Calculated properties

AlN(10-10), with one NH2 on each top Al and one H on each top N, C atom (in C2H6Al; bonded to 3 H and Al; one of 2 alike) of the adsorbed product of the step N-H* + AlMe3 → N-AlMe2* + CH4, coverage 1.08 per nm² by r²SCAN on r²SCAN+rVV10 geometries (remark: the product may have lower forms) -> ground-state Bader charge of C -0.65 e, final-state Bader charge of C, including the core-hole charge -1.33 e, gain in QTAIM electron population of the adsorbate due to the core hole (exaggerates the charge transfer) 0.14
pristine (-111) facet of m-HfO2, C atom (bonded to H and 2 C, and to Hf of the surface) of intact adsorbed acetylacetone (enol), coverage 0.76 per nm² by r²SCAN on r²SCAN+rVV10 geometries (remark: at best metastable, as a reacted form is lower) -> ground-state Bader charge of C -0.15 e, final-state Bader charge of C, including the core-hole charge -1.21 e, gain in QTAIM electron population of the adsorbate due to the core hole (exaggerates the charge transfer) 0.26
Cl/Si(100)-(2×1) (1 ML, one Cl per dimer atom), C atom (in C4H10AlO; bonded to H, O and 2 C) of reacted AlMe2(OiPr) (split into C4H10AlClO (with Cl from the slab, with no bond to the surface) and CH3 (on Si)), coverage 0.85 per nm² by r²SCAN on r²SCAN+rVV10 geometries (remark: other products may be lower) -> ground-state Bader charge of C 0.55 e, final-state Bader charge of C, including the core-hole charge -0.55 e, gain in QTAIM electron population of the adsorbate due to the core hole (exaggerates the charge transfer) 0.10
RuAl(110) (clean surface), C atom (bonded to 3 H and C) of intact adsorbed acetic acid, coverage 1.00 per nm² by r²SCAN on r²SCAN+rVV10 geometries -> ground-state Bader charge of C 0.01 e, final-state Bader charge of C, including the core-hole charge -1.11 e, gain in QTAIM electron population of the adsorbate due to the core hole (exaggerates the charge transfer) 0.54
bare Ru(0001), C atom (bonded to 3 H and C; one of 2 alike) of intact adsorbed AlMe2(OiPr), coverage 0.99 per nm² by r²SCAN on r²SCAN+rVV10 geometries (remark: at best metastable, as a reacted form is lower) -> ground-state Bader charge of C 0.07 e, final-state Bader charge of C, including the core-hole charge -1.10 e, gain in QTAIM electron population of the adsorbate due to the core hole (exaggerates the charge transfer) 0.43, full span of initial-state C 1s XPS shifts within the set of like atoms (highest − lowest) 0.16 eV
bare Mo(110) slab, C atom (bonded to 3 C and Ru; one of 2 alike) of intact adsorbed tricarbonyl(2,3-dimethylbutadiene)ruthenium, coverage 0.89 per nm² by r²SCAN on r²SCAN+rVV10 geometries (remark: at best metastable, as a reacted form is lower; a charge-transfer final state, so the main line may lie higher) -> final-state Bader charge of C, including the core-hole charge -1.20 e, gain in QTAIM electron population of the adsorbate due to the core hole (exaggerates the charge transfer) 0.82
(101) surface of α-cristobalite SiO2 with a single-silanol density of 4.9 nm⁻², C atom (in C9H24HfN3O3; bonded to H, N, C and O) of the adsorbed product of the step O-Hf(NEtMe)3* + O3 → O-Hf(NEtMe)2(NMeCHMe-OOOH)* (earlier: Hf(NEtMe)4 binds at O-H and loses NEtMe as HNEtMe), coverage 0.61 per nm² by r²SCAN on r²SCAN+rVV10 geometries (remark: the product may have lower forms) -> ground-state Bader charge of C 0.77 e, final-state Bader charge of C, including the core-hole charge -0.32 e, gain in QTAIM electron population of the adsorbate due to the core hole (exaggerates the charge transfer) 0.08
gaseous dimethylcadmium (CdMe2), C atom (bonded to 3 H and Cd; one of 2 alike), isolated molecule by r²SCAN on r²SCAN+rVV10 geometries -> ground-state Bader charge of C -0.35 e, final-state Bader charge of C, including the core-hole charge -1.16 e
Ir(111)-(2×2)-O (θ = 1/4, fcc sites), C atom (bonded to 3 H and Si; C-Si 1.86 Å; one of 3 alike) of intact adsorbed SiMe4, coverage 0.98 per nm² by r²SCAN on r²SCAN+rVV10 geometries (remark: the hole is probably overscreened in this small cell) -> final-state Bader charge of C, including the core-hole charge -1.39 e, gain in QTAIM electron population of the adsorbate due to the core hole (exaggerates the charge transfer) 0.23
bare W(110) slab, C atom (bonded to H and 2 C, and to 2 W of the surface; one of 2 alike) of intact adsorbed (2,4-dimethylpentadienyl)(ethylcyclopentadienyl)ruthenium, coverage 0.88 per nm² by r²SCAN on r²SCAN+rVV10 geometries (remark: partly dissociated, with a bond stretched by over 18%) -> ground-state Bader charge of C -0.37 e, final-state Bader charge of C, including the core-hole charge -1.21 e, gain in QTAIM electron population of the adsorbate due to the core hole (exaggerates the charge transfer) 0.82
excess carbon atom in a-TiSi, in one cell, at the highest saddle of the easiest endless path, with nearby atoms Si 1.89, Ti 1.99, Ti 2.00, Ti 2.08 Å away by DFT (r2SCAN) (remark: a learned potential made the glass) -> atoms-in-molecules (AIM) net charge on the C atom -1.94 e, approximate V̄_C per atom 9.1 Å³, largest shift in a host atom's position (one titanium atom) 0.31 Å
4H-silicon carbide (space group P63mc), C_i-B_Si associate, 4H polytype, charge -1, on the Si site with 4 C at 1.88 to 1.89 Å, atom: C with 1 B at 1.57 Å and 3 Si at 1.83 to 1.93 Å, 1.6 Å from the defect by DFT (r2SCAN) -> ground-state Bader charge of C -2.68 e, Bader charge difference Δq of C (defective minus pristine crystal) 0.05 e
bare Cu(111) slab, C atom (bonded to O and Ru) of intact adsorbed tricarbonyl(1,3-cyclohexadiene)ruthenium, coverage 1.14 per nm² by r²SCAN on r²SCAN+rVV10 geometries (remark: at best metastable, as a reacted form is lower) -> ground-state Bader charge of C 0.97 e, final-state Bader charge of C, including the core-hole charge 0.28 e, gain in QTAIM electron population of the adsorbate due to the core hole (exaggerates the charge transfer) 0.94
hydroxylated wurtzite ZnO(0001), with 5.6 bridging OH per nm², C atom (in C2F3O2; bonded to 3 F and C) of the adsorbed product of the step OH* + CF3COOH → O2CCF3* + H2O, coverage 0.92 per nm² by r²SCAN on r²SCAN+rVV10 geometries (remark: the slab has an unscreened polarization field; the product may have lower forms; less sure, as electrons probably drifted into a level that the hole pulls down) -> final-state Bader charge of C, including the core-hole charge 0.93 e, gain in QTAIM electron population of the adsorbate due to the core hole (exaggerates the charge transfer) 0.16
clean (0001) face of Al2O3 in the alpha phase, C atom (in C4H10Ga; bonded to 3 H and C; C-C 1.53 Å) of reacted GaEt3 (split into C4H10Ga (on Al and O) and C2H5 (on Al)), coverage 0.73 per nm² by r²SCAN on r²SCAN+rVV10 geometries (remark: other products may be lower) -> ground-state Bader charge of C -0.12 e, final-state Bader charge of C, including the core-hole charge -1.18 e, gain in QTAIM electron population of the adsorbate due to the core hole (exaggerates the charge transfer) 0.15
hydroxylated m-ZrO2(-111) at a bridging OH coverage of 4.5 nm⁻², C atom (in C7H11HfN; bonded to 3 H and N; one of 2 alike) of the adsorbed product of the step O-H* + O-Hf(C5H5)(NMe2)2* → (O)2Hf(C5H5)(NMe2)* + HNMe2 (earlier: HfCp(NMe2)3 binds at O-H and loses NMe2 as HNMe2), coverage 0.75 per nm² by r²SCAN on r²SCAN+rVV10 geometries (remark: the product may have lower forms) -> ground-state Bader charge of C 0.34 e, final-state Bader charge of C, including the core-hole charge -0.78 e, gain in QTAIM electron population of the adsorbate due to the core hole (exaggerates the charge transfer) 0.16, full span of initial-state C 1s XPS shifts within the set of like atoms (highest − lowest) 0.19 eV